DFT results

r²SCAN gives the (010) surface of Tl2Zn(SO4)2·6H2O [P21/c] (ending in O over H) an E_surf of 0.27 J/m2.
r2SCAN with HSE06 band edges gives O-site F (F_O) in cubic Bi12SnO20 [I23, No. 197] (Wyckoff position 8c at (0.39, 0.39, 0.39), growth conditions giving the defect its lowest formation energy) an E_f(q = +1, EF = E_VBM) of -1.90 eV, an E_f(q = 0, EF = E_VBM) of 1.49 eV and an E_f(q = -1, EF = E_VBM) of 3.14 eV.
HSE06 predicts that Hf-site Y (Y_Hf) in m-hafnia (remark: the host may rearrange around Y_Hf(+1)) has a (+1/0) thermodynamic transition level above the valence band edge of 0.25 eV and a (+1/0) thermodynamic transition level below the conduction band edge of 5.44 eV.
r2SCAN+rVV10 with HSE06 band edges gives P on the In site (P_In) in orthorhombic Sr3In2P4 [Pnnm, No. 58] (growth conditions giving the lowest defect formation energy) (remark: further charges may be stable) a defect formation enthalpy with the Fermi energy at midgap of 1.81 eV.
r²SCAN predicts that the (100) surface of La4Mg7Ge6 [C2/m] (ending in La over Mg) has a work function Φ of 2.55 eV.
r2SCAN with HSE06 band edges predicts that Sc-site Mg (Mg_Sc) in triclinic Sr2Sc2(B2O5)(BO3)2 [P-1, No. 2] (remark: further charges may be stable) has a free-to-bound emission linewidth at room temperature (electron capture in charge state 0) of 0.84 eV.
HSE06 gives S vacancy in La3CuSiS7 [P63] (site 6c at 0.12 0.59 0.28) (remark: further charges may be stable) a (+2/0) thermodynamic transition level above the valence band edge of 1.40 eV and a (+2/0) thermodynamic transition level below the conduction band edge of 1.27 eV.
HSE06 predicts that monoclinic C4H16I4N2O2Pb (0 0 1) [P2_1/c, No. 14] (outermost layer I (out of HI), subsurface H, H (out of HI) and H, from the bulk band edges) has an E_vac − E_VBM of 5.96 eV.
r2SCAN with HSE06 band edges predicts that Al-site Mg (Mg_Al) in CuAu-ordered GaAlN2 (remark: further charges may be stable) has an unpaired electron count at charge 0 of 1 and an unpaired electron count at charge -1 of 0.00.
r2SCAN with HSE06 band edges gives the Se vacancy (V_Se) in tetragonal Cd2OSe [I-42d, No. 122] (growth conditions giving the lowest defect formation energy) (remark: further charges may be stable) an E_f(q = +2, EF = E_VBM) of -1.51 eV, an E_f(q = +1, EF = E_VBM) of -0.71 eV and an E_f(q = 0, EF = E_VBM) of 0.12 eV.
r2SCAN+U predicts that monoclinic Ga2CrMoO6 (0 0 1) [C2/c, No. 15] (outermost layer 3 O, subsurface Ga) has a site-projected magnetic moment of the outermost Mo atoms of 1.52 Bohr magnetons and a site-projected magnetic moment of the outermost Cr atoms of 2.27 Bohr magnetons.
r2SCAN with HSE06 band edges predicts that Cu-site Cr (Cr_Cu) in tetragonal CuAlGeS4 [I-4, No. 82] (growth conditions giving the lowest defect formation energy) (remark: further charges may be stable) has an E_f(q = +1, EF = E_VBM) of 0.34 eV, an E_f(q = 0, EF = E_VBM) of 1.73 eV and an E_f(q = -1, EF = E_VBM) of 4.52 eV.
r²SCAN gives the (111) surface of rock-salt AgF [Fm-3m] (ending in half a plane of F over Ag) an E_surf of 0.48 J/m2.
r²SCAN gives rhombohedral Ba4SrCa8 (10-11) [R-3m, No. 166] (outermost layer Ca, subsurface Sr) a work function Φ of 2.53 eV.
HSE06 predicts that rhombohedral CdGa4Sb4Se (01-120) [R3m, No. 160] (outermost layer Se, subsurface CdGa4Sb4, from the bulk band edges) has an E_vac − E_VBM of 4.84 eV.
r²SCAN gives rhombohedral Sc4IrZnGa2 (10-11) [R-3m, No. 166] (outermost layer half a plane of Zn, subsurface Sc) a work function Φ of 3.61 eV.